Within HSE06 on r2SCAN+rVV10 geometries, polar orthorhombic (Pca21) Hf0.5Zr0.5O2 with La on 12.5% of the cation sites and W on 6.25% of the cation sites (stress-free, one quasi-random Hf13Zr13La4W2O64 cell, uniform polarization reversal through the tetragonal structure) (remark: not checked against measurements) is found to have a ΔE_sw (switching barrier) of 4.9 meV per formula unit.

Within DFT (r2SCAN), wurtzite GaN with Lu on 33.3% of the cation sites ((0001) film at +3% biaxial strain, one quasi-random Ga32Lu16N48 cell, lowest unconstrained path found for polarization reversal in 48 formula units) (remark: not checked against measurements) is found to have a ΔE_sw (switching barrier) of 59.4 meV per formula unit.

polar Pca2₁ Hf0.5Zr0.5O2 containing Sr on 3.12% of cation sites together with compensating O-site vacancies on 1.56% of O sites ((001) film at -3% biaxial strain, one quasi-random Zr16Hf15SrO63 cell, lowest unconstrained path found for polarization reversal in 32 formula units) was studied in DFT (r2SCAN) (remark: not checked against measurements; the path passes a structure below both polar states), where its ΔE_sw (switching barrier) equals 25.3 meV per formula unit.

polar orthorhombic (Pca21) Hf0.5Zr0.5O2 with Ga on 3.12% of the cation sites and P on 3.12% of the cation sites (stress-free, one quasi-random Hf15Zr15GaPO64 cell, lowest unconstrained path found for polarization reversal in 32 formula units) was studied in DFT (LDA) (remark: not checked against measurements), where its ΔE_sw (switching barrier) equals 13.5 meV per formula unit.